Calculated properties

Within r2SCAN meta-GGA, Si:Ga (Fd-3m, [Ga] = 3.9×10²⁰ cm⁻³, 0.781% of Si sites) (regularly spaced neutral dopants, constrained to the pristine r2SCAN cell) (remark: the same calculation in HSE06 missed its lab check) is found to have a change from spin-orbit coupling in the optical effective mass (undoped host with as many holes in rigid bands) of 3 %.
Within r2SCAN meta-GGA, In-doped Si3Ge (P-4m2, 6.25% of Ge sites substituted, 7.5×10²⁰ cm⁻³) (long-range-ordered alloy, regularly spaced neutral dopants, constrained to the pristine r2SCAN cell) (remark: the same calculation in HSE06 missed its lab check) is found to have a change from spin-orbit coupling in the optical effective mass (undoped host with as many holes in rigid bands) of 5 %.
Within r2SCAN on r2SCAN+rVV10 geometries, V-substituted 2H-WS2 (P63/mmc, 12.5% of the W sublattice, 2.3×10²¹ dopants/cm³) (bulk layered phase, periodic dopants (q = 0), cell fixed to the undoped r2SCAN+rVV10 lattice) (remark: the same calculation in HSE06 missed its lab check) is found to have a change from spin-orbit coupling in the optical effective mass (undoped host with as many holes in rigid bands) of 0.0 %.
SiGe (F-43m) with Bi replacing 1.56% of the Si atoms (3.7×10²⁰ cm⁻³) (long-range-ordered alloy, regularly spaced neutral dopants, constrained to the pristine r2SCAN cell) was studied in r2SCAN meta-GGA (remark: the same calculation in HSE06 missed its lab check), where its change from spin-orbit coupling in the optical effective mass (undoped host with as many electrons in rigid bands) equals 0.0 %.
GaAs (F-43m) with C on 6.25% of the As sites (1.4×10²¹ cm⁻³) (periodic array of neutral dopants, at the undoped r2SCAN lattice) was studied in r2SCAN meta-GGA (remark: the same calculation in HSE06 missed its lab check), where its change from spin-orbit coupling in the optical effective mass (undoped host with as many holes in rigid bands) equals 17 %.
Within r2SCAN meta-GGA, 3C-SiC (F-43m) with Sb on 3.7% of the C sites (1.8×10²¹ cm⁻³) (periodic array of neutral dopants, at the undoped r2SCAN lattice) (remark: the same calculation in HSE06 missed its lab check) is found to have a change from spin-orbit coupling in the optical effective mass (undoped host with as many electrons in rigid bands) of 0.0 %.
Within r2SCAN meta-GGA, cubic In2O3 (Ia-3) doped with 1.9×10²¹ cm⁻³ Si (6.25% of the In sites) (periodic array of neutral dopants, site beside 6 O, at the undoped r2SCAN lattice, site symmetry -3) (remark: the same calculation in HSE06 missed its lab check; another form is close in energy, and other methods may prefer it) is found to have a change from spin-orbit coupling in the optical effective mass (undoped host with as many electrons in rigid bands) of 0.0 %.
Within r2SCAN meta-GGA, GaAs (F-43m) with Si replacing 3.7% of the Ga atoms (8.1×10²⁰ cm⁻³) (regularly spaced neutral dopants, constrained to the pristine r2SCAN cell) (remark: the same calculation in HSE06 missed its lab check) is found to have a change from spin-orbit coupling in the optical effective mass (undoped host with as many electrons in rigid bands) of 0.0 %.
Within r2SCAN meta-GGA, cubic In2O3 (Ia-3) doped with 1.9×10²¹ cm⁻³ Ge (6.25% of the In sites) (periodic array of neutral dopants, site beside 6 O, at the undoped r2SCAN lattice, site symmetry -3) (remark: the same calculation in HSE06 missed its lab check; another form is close in energy, and other methods may prefer it) is found to have a change from spin-orbit coupling in the optical effective mass (undoped host with as many electrons in rigid bands) of 0.0 %.
Within r2SCAN on r2SCAN+rVV10 geometries, 2H-MoS2 (P63/mmc) with a substitutional Nb_Mo density of 7.7×10²⁰ cm⁻³ (4.17% of the Mo sublattice) (bulk layered phase, periodic dopants (q = 0), cell fixed to the undoped r2SCAN+rVV10 lattice) (remark: the same calculation in HSE06 missed its lab check) is found to have a change from spin-orbit coupling in the optical effective mass (undoped host with as many holes in rigid bands) of 0.0 %.
2H-MoSe2 (P63/mmc) with a substitutional Nb_Mo density of 3.2×10²⁰ cm⁻³ (2% of the Mo sublattice) (bulk layered phase, periodic dopants (q = 0), cell fixed to the undoped r2SCAN+rVV10 lattice) was studied in r2SCAN on r2SCAN+rVV10 geometries (remark: the same calculation in HSE06 missed its lab check), where its change from spin-orbit coupling in the optical effective mass (undoped host with as many holes in rigid bands) equals -1 %.
Within r2SCAN meta-GGA, SiGe (F-43m) with Al on 3.12% of the Ge sites (7.3×10²⁰ cm⁻³) (ordered alloy, periodic array of neutral dopants, at the undoped r2SCAN lattice) (remark: the same calculation in HSE06 missed its lab check) is found to have a change from spin-orbit coupling in the optical effective mass (undoped host with as many holes in rigid bands) of 8 %.
Within r2SCAN meta-GGA, hexagonal GaN (P63mc) with Ge substituting for 2.78% of the Ga atoms (1.2×10²¹ cm⁻³) (regularly spaced neutral dopants, constrained to the pristine r2SCAN cell) (remark: the same calculation in HSE06 missed its lab check) is found to have a change from spin-orbit coupling in the optical effective mass (undoped host with as many electrons in rigid bands) of 0.0 %.
Within r2SCAN meta-GGA, Si3Ge (P-4m2) with Bi on 4.17% of the Si sites (1.5×10²¹ cm⁻³) (ordered alloy, periodic array of neutral dopants, site beside 2 Si and 2 Ge, at the undoped r2SCAN lattice, site symmetry mm2) (remark: the same calculation in HSE06 missed its lab check; another form is close in energy, and other methods may prefer it) is found to have a change from spin-orbit coupling in the optical effective mass (undoped host with as many electrons in rigid bands) of 0.0 %.
Within r2SCAN meta-GGA, hexagonal ZnO (P63mc) with Mo substituting for 6.25% of the Zn atoms (2.6×10²¹ cm⁻³) (regularly spaced neutral dopants, constrained to the pristine r2SCAN cell) (remark: the same calculation in HSE06 missed its lab check) is found to have a change from spin-orbit coupling in the optical effective mass (undoped host with as many electrons in rigid bands) of 0.0 %.
Within r2SCAN meta-GGA, hexagonal ZnO (P63mc) with Ga substituting for 2.78% of the Zn atoms (1.2×10²¹ cm⁻³) (regularly spaced neutral dopants, constrained to the pristine r2SCAN cell) (remark: the same calculation in HSE06 missed its lab check) is found to have a change from spin-orbit coupling in the optical effective mass (undoped host with as many electrons in rigid bands) of 0.0 %.
Si:Sb (Fd-3m, [Sb] = 3.9×10²⁰ cm⁻³, 0.781% of Si sites) (regularly spaced neutral dopants, constrained to the pristine r2SCAN cell) was studied in r2SCAN meta-GGA (remark: the same calculation in HSE06 missed its lab check), where its change from spin-orbit coupling in the optical effective mass (undoped host with as many electrons in rigid bands) equals 0.0 %.
Ge (Fd-3m) with Tl on 0.781% of the Ge sites (3.4×10²⁰ cm⁻³) (periodic array of neutral dopants, at the undoped r2SCAN lattice, conduction band edge taken at L) was studied in r2SCAN meta-GGA (remark: the same calculation in HSE06 missed its lab check), where its change from spin-orbit coupling in the optical effective mass (undoped host with as many holes in rigid bands) equals 18 %.
Within r2SCAN meta-GGA, beta-Ga2O3 (C2/m) containing 3.2×10²¹ zirconium atoms per cubic centimeter in place of 8.33% of its gallium atoms (periodic array of neutral dopants, site beside 6 O, at the undoped r2SCAN lattice) (remark: the same calculation in HSE06 missed its lab check) is found to have a change from spin-orbit coupling in the optical effective mass (undoped host with as many electrons in rigid bands) of 0.0 %.
2H-WS2 (P63/mmc) with a substitutional Br_S density of 5.7×10²⁰ cm⁻³ (1.56% of the S sublattice) (bulk layered phase, periodic dopants (q = 0), cell fixed to the undoped r2SCAN+rVV10 lattice) was studied in r2SCAN on r2SCAN+rVV10 geometries (remark: the same calculation in HSE06 missed its lab check), where its change from spin-orbit coupling in the optical effective mass (undoped host with as many electrons in rigid bands) equals 5 %.
Within r2SCAN meta-GGA, Ge:Al (Fd-3m, [Al] = 2.0×10²⁰ cm⁻³, 0.463% of Ge sites) (periodic array of neutral dopants, at the undoped r2SCAN lattice, conduction band edge taken at L) (remark: the same calculation in HSE06 missed its lab check) is found to have a change from spin-orbit coupling in the optical effective mass (undoped host with as many holes in rigid bands) of 19 %.
Within r2SCAN meta-GGA, Si:B (Fd-3m, [B] = 7.7×10²⁰ cm⁻³, 1.56% of Si sites) (regularly spaced neutral dopants, constrained to the pristine r2SCAN cell) (remark: the same calculation in HSE06 missed its lab check) is found to have a change from spin-orbit coupling in the optical effective mass (undoped host with as many holes in rigid bands) of 2 %.
InAs (F-43m) with Te replacing 1.56% of the As atoms (2.8×10²⁰ cm⁻³) (periodically arranged neutral dopants, cell fixed to the undoped r2SCAN+rVV10 one) was studied in r2SCAN meta-GGA (remark: the same calculation in HSE06 missed its lab check), where its change from spin-orbit coupling in the optical effective mass (undoped host with as many electrons in rigid bands) equals 0.0 %.
Within r2SCAN meta-GGA, InAs (F-43m) with Si replacing 3.7% of the In atoms (6.6×10²⁰ cm⁻³) (periodically arranged neutral dopants, cell fixed to the undoped r2SCAN+rVV10 one) (remark: the same calculation in HSE06 missed its lab check) is found to have a change from spin-orbit coupling in the optical effective mass (undoped host with as many electrons in rigid bands) of 0.0 %.
V-substituted 2H-MoS2 (P63/mmc, 12.5% of the Mo sublattice, 2.3×10²¹ dopants/cm³) (bulk layered phase, periodic dopants (q = 0), cell fixed to the undoped r2SCAN+rVV10 lattice) was studied in r2SCAN on r2SCAN+rVV10 geometries (remark: the same calculation in HSE06 missed its lab check), where its change from spin-orbit coupling in the optical effective mass (undoped host with as many holes in rigid bands) equals 0.0 %.
Within r2SCAN meta-GGA, Ge:Sb (Fd-3m, [Sb] = 2.0×10²⁰ cm⁻³, 0.463% of Ge sites) (periodic array of neutral dopants, at the undoped r2SCAN lattice, conduction band edge taken at L) (remark: the same calculation in HSE06 missed its lab check) is found to have a change from spin-orbit coupling in the optical effective mass (undoped host with as many electrons in rigid bands) of 0.0 %.
2H-MoS2 (P63/mmc) with P on 6.25% of the S sites (2.3×10²¹ cm⁻³) (bulk layered crystal, periodic array of neutral dopants, at the undoped r2SCAN+rVV10 lattice) was studied in r2SCAN on r2SCAN+rVV10 geometries (remark: the same calculation in HSE06 missed its lab check), where its change from spin-orbit coupling in the optical effective mass (undoped host with as many holes in rigid bands) equals 0.0 %.
Within r2SCAN meta-GGA, hexagonal ZnO (P63mc) with Nb substituting for 6.25% of the Zn atoms (2.6×10²¹ cm⁻³) (regularly spaced neutral dopants, constrained to the pristine r2SCAN cell) (remark: the same calculation in HSE06 missed its lab check) is found to have a change from spin-orbit coupling in the optical effective mass (undoped host with as many electrons in rigid bands) of 0.0 %.